Ni3Si in Pm-3m, -1% uniaxial strain along [110] / GGA-PBEsol / lowest optical phonon at the zone centre (negative if imaginary) 208.7 cm⁻¹
Cs2VI3F in Immm, orthorhombic, uniaxial strain ε = +1% along [010] / PET-OMat-S (machine-learned potential) / lowest optical phonon at the zone centre (negative if imaginary) 27.55 cm⁻¹
ordered ZrS1.5Te0.5 in P3m1, trigonal, using the Sn2S3Te cell parameters / rVV10 / lowest optical phonon at the zone centre (negative if imaginary) 19.90 cm⁻¹
HfZrSe2Te2 in P-3m1, trigonal / rVV10 / lowest optical phonon at the zone centre (negative if imaginary) 23.45 cm⁻¹
δ-Pd2Al3 in P-3m1 / HSE12s / lowest optical phonon at the zone centre (negative if imaginary) 146.9 cm⁻¹
CsCu2BiCl6 in R-3 / SevenNet-0 (machine-learned potential) / lowest optical phonon at the zone centre (negative if imaginary) 28.43 cm⁻¹
ordered Mg0.75Zn0.25O in Pm-3m, cubic, at p = 10 GPa / GGA-PBEsol / lowest optical phonon at the zone centre (negative if imaginary) 190.9 cm⁻¹ / mean lattice thermal conductivity at 300 K 37.03 W/(m K) / mean lattice thermal conductivity at 300 K with a single isotope of each element 39.40 W/(m K)
Cd5S3Te2 in I-4m2 / MACE-MPA-0 (machine-learned potential) / lowest optical phonon at the zone centre (negative if imaginary) 27.22 cm⁻¹
V3Mo3Ni2 in R32, rhombohedral / PET-OMat-S (machine-learned potential) / lowest optical phonon at the zone centre (negative if imaginary) 134.3 cm⁻¹
ScSn in Cmcm, orthorhombic / HISS / lowest optical phonon at the zone centre (negative if imaginary) 72.94 cm⁻¹
FeAlGe in P4/nmm / PET-OMat-S (machine-learned potential) / lowest optical phonon at the zone centre (negative if imaginary) 149.5 cm⁻¹
BaSr2Bi2 in P-3m1, trigonal / GGA-PBEsol / lowest optical phonon at the zone centre (negative if imaginary) 52.37 cm⁻¹
Fr2NaGaCl5F in I4mm / GGA-PBEsol / lowest optical phonon at the zone centre (negative if imaginary) 22.89 cm⁻¹ / mean electronic relative permittivity 3.074 / long-wavelength refractive index (mean over directions) 1.753 / birefringence (extraordinary less ordinary index) -0.025
tetragonal WO3 in P4/ncc / r2SCAN meta-GGA (remark: doubtful) / lowest optical phonon at the zone centre (negative if imaginary) -132.0 cm⁻¹
Ru3Ni in Pmm2, orthorhombic / GGA-PBEsol / lowest optical phonon at the zone centre (negative if imaginary) 140.2 cm⁻¹ / electron-phonon coupling constant λ 0.432 / electrons' mean free path at 300 K 5.064 nm
LuHBrI in P63mc, hexagonal / r²SCAN+D3(BJ) / lowest optical phonon at the zone centre (negative if imaginary) 14.13 cm⁻¹